Computed values

When ClCu₃S₃Te (space group No. 160) is calculated with r2SCAN (remark: doubtful), the directional harmonic mean hole mass ⟨1/mh*⟩⁻¹ is 0.856 m_0. We ran PBE on HfO₈Si₂Sn (space group No. 3) and found that its average electron effective mass is 0.46 m_0. We ran PBEsol on InLiO (space group No. 123) (biaxial ε∥ = -0.75%, (001) plane) and found that its average volume per atom is 13.1 Å3/atom. We ran PBEsol on CoCuFePd (space group No. 47) (+3% equibiaxial strain in (001), other strain components zero) and found that its D(E) averaged from about 0.2 eV below to about 0.2 eV above EF is 0.905 states/eV per atom, its mean Fermi velocity ⟨vF⟩ is 2.722 10⁵ m/s, its spin polarisation in the vicinity of the Fermi level is -64.71 %, its maximum atom-resolved spin moment is 2.991 μ_B, its strain energy per atom is 26.89 meV per atom and its mean in-plane stress (negative in compression) is 11.12 GPa. When Hf₂NaO₆Sc (space group No. 121) is calculated with PW91, the directional harmonic mean hole mass ⟨1/mh*⟩⁻¹ is 1.234 m_0. We ran PBE on ordered Hf₀.₂₅Zr₀.₂₅Ti₀.₅O₂ (space group No. 119) (constrained to the HfZrSi₂O₈ lattice) and found that its computed energy gap is 4.00 eV. We ran PBE on O₃SnZn (space group No. 13) (biaxial ε∥ = -3%, (001) plane) and found that its lattice parameter a is 7.734 Å, its lattice parameter b is 5.139 Å, its c lattice constant is 5.645 Å, its crystallographic density Dx is 6.872 g/cm3, its average nearest-neighbor distance ⟨dNN⟩ is 2.019 Å and its smallest first-neighbour distance of zinc is 2.000 Å. When N₃NbTa₂ (space group No. 44) (42% unlike-species pairs, Imm2 ordering) is calculated with PET-OMAD-S (machine-learned potential), the ΔE relative to the Imm2 ordered structure (50% unlike pairs) is -0.941 meV per atom. We ran PBEsol on B₂BaIr₂ (space group No. 139) (remark: doubtful: it includes the strain energy of another functional's geometry) and found that its enthalpy of formation is -0.47 eV/atom. When cubic perovskite CaO₃Ru (constrained to the SrRuO₃ lattice) is calculated with PBEsol (remark: doubtful), the maximum atom-resolved spin moment is 1.198 μ_B. In experiments on unstrained CSi (alpha, wurtzite, P63mc), the electron mass is 0.6 m_e (300 K). We ran GFN1-xTB (tight binding) on 27R-CSi (space group No. 160) (biaxial ε∥ = +0.5%, (0001) plane) and found that its average electron effective mass is 0.58 m_0. We ran PBE on Zn6WTeN8 (space group Pm) (-1.2% uniaxial strain along [001]) and found that its average volume per atom is 12.9 Å3/atom. When F₅InOSb (space group No. 12) is calculated with SevenNet-0 (machine-learned potential), the average volume per atom is 15.8 Å3/atom. When ordered Ga₀.₅Al₀.₅N (space group No. 8) (biaxial ε∥ = +2%, (010) plane) is calculated with CHGNet 0.3.0 (machine-learned potential), the average volume per atom is 11.4 Å3/atom. When a free-standing 2D crystal of ordered Hf₀.₆Zr₀.₄S₂ (+1% uniaxial strain along the shortest lattice vector) is calculated with RPBE, the electron affinity χ is 5.10 eV. We ran SevenNet-0 (machine-learned potential) on ordered Na₀.₅Li₀.₅NbO₃ (space group No. 146) (-1.5% [0001] uniaxial strain) and found that its average volume per atom is 11.9 Å3/atom.